DFT results

1. Ti₂AlN [P6₃/mmc, No. 194], vacancy-assisted sodium migration, replacing aluminum, with an aluminum-site vacancy as its partner: r²SCAN (remark: not checked against measurements) solute–vacancy binding energy (positive = attractive) 0.00 eV
2. platinum dialuminide [Fm-3m, No. 225], vacancy-assisted bismuth migration, replacing aluminum, with an aluminum-site vacancy as its partner: r²SCAN (remark: not checked against measurements) solute–vacancy binding energy (positive = attractive) 0.53 eV
3. WC [P-6m2], Pd migration by the vacancy mechanism, on C's site, paired with a vacancy of C: optB86b-vdW on r²SCAN geometries (remark: not checked against measurements; the host rearranges differently round the pair and the lone vacancy) solute–vacancy binding energy (positive = attractive) 0.77 eV
4. IrAl [Pm-3m, No. 221], vacancy-assisted palladium migration, replacing aluminum, with an aluminum-site vacancy as its partner: r²SCAN (remark: not checked against measurements; the ideal crystal is unstable in this method; may not be converged with the cell's size) solute–vacancy binding energy (positive = attractive) -0.33 eV